* CdHgZnS3 in #8, (010)-oriented surface, 6.1-Å-thick slab: PBE+D3 electron affinity 3.8 eV
* tetragonal BiOI, ultrathin sheet, 3 monolayers: LAK electron affinity 4.5 eV
* GeSb2Te4 in #160, ultrathin sheet, number of layers: 1: HSE06 (remark: doubtful) electron affinity 4.8 eV
* CaZrS3 in Pnma, (010) surface, 3.7 Å film: HSE06@PBE electron affinity 3.4 eV
* HInO2 in #31, (100)-oriented surface, 16.7-Å-thick slab: PBE+D3 electron affinity 4.9 eV
* SnGeSe2 in #26, ultrathin sheet, 2 monolayers: rVV10 (remark: doubtful) electron affinity 4.2 eV
* TaVO5 in P21/m, (010) surface, 7.5 Å film: PBE electron affinity 5.0 eV
* NaNbSeS in #187, (11-20)-oriented surface, 8.5-Å-thick slab: LDA electron affinity 3.8 eV
* Ga6Te3Se2S, ultrathin sheet: PBEsol (remark: doubtful) electron affinity 3.8 eV
* BAlP2 in #160, (11-20)-oriented surface, 7.0-Å-thick slab: PBE electron affinity 4.6 eV
* wurtzite AlN in P63mc, (10-10) surface, 5.4 Å film: PBEsol electron affinity 3.2 eV [experimental value: AlN (wurtzite, P63mc): electron affinity = 1.9 eV (298 K)]
* CdSiCl6 in R3, sheet, 2 layers: HSE06 (remark: doubtful) electron affinity 3.4 eV
* Sn4S5Se3 in #8, ultrathin sheet, 2 monolayers: PBE+D3(BJ) (remark: doubtful) electron affinity 5.2 eV
* Ga2AlAsSb2 in #44, (100)-oriented surface, 8.6-Å-thick slab: HSE06@PBE electron affinity 3.9 eV
* BiSbTe3 in #160, ultrathin sheet, 3 monolayers: PBEsol+D3(BJ) (remark: doubtful) electron affinity 4.3 eV
* SrZn2Sb2 in #164, (11-20)-oriented surface, 6.8-Å-thick slab: PBE electron affinity 3.2 eV